Calculated properties

compound & symmetry & case & theory & remark & result \\
\hline
CsI5Mg2 & C2, No. 5 & - & PET-OMat-S (machine-learned potential) & without LO-TO splitting & highest-frequency Γ mode without LO–TO splitting 287 cm-1 \\
SrO2 & C2/c & +1.5% shear strain between [010] and [001] & M06-SX & - & calculated minimum vertical band gap 5.949 eV \\
C8H20Cl4Se2Sn & P21/c & at 0.5 GPa & rVV10 & - & directionally averaged hole effective mass (harmonic mean) 2.613 m_0 \\
Nb2PtW & Amm2, No. 38 & - & PBEsol & - & DOS within ~0.2 eV of EF 0.997 states/eV per atom \\
CoMn7 & R-3m, No. 166 & - & r2SCAN & - & lattice parameter along the a axis 4.373 angstrom; c-axis lattice parameter 21.36 angstrom; ρ_calc 6.244 g/cm³; mean nearest-neighbour distance 2.584 angstrom \\
NpPSe & P4/nmm & - & PET-OMat-S (machine-learned potential) & - & G_VRH 41.19 GPa; Hill-averaged Young's modulus 104.0 GPa; C11 142.6 GPa; C12 60.91 GPa; C13 51.92 GPa; C33 77.71 GPa \\
Ag2Ca2SSe4Zr & Cm, No. 8 & - & MS0 & - & E_form -1.27 eV atom⁻¹ \\
AlRh4Sc2Zn & R-3m, No. 166 & - & PBEsol & - & E_form -0.93 eV atom⁻¹ \\
C14H12N2O4 & P-1 & - & HSEsol & doubtful & directionally averaged hole effective mass (harmonic mean) 3.441 m_0 \\
Cu7Ge2V & I4/mmm, No. 139 & - & MACE-MPA-0 (machine-learned potential) & - & E_form 0.19 eV atom⁻¹ \\
Se6Si5 & C2/m, No. 12 & - & r²SCAN-L & doubtful: it includes the strain energy of another functional's geometry & E_form 0.04 eV atom⁻¹ \\
TiTaMo4 & Cmmm & - & EAM (force field) & - & G_VRH 98.81 GPa; Hill-averaged Young's modulus 258.0 GPa; ν (Hill average) 0.306; polycrystalline P-wave velocity 5.804 km/s; polycrystalline shear wave velocity 3.070 km/s; Debye temperature (elastic) 404.0 K \\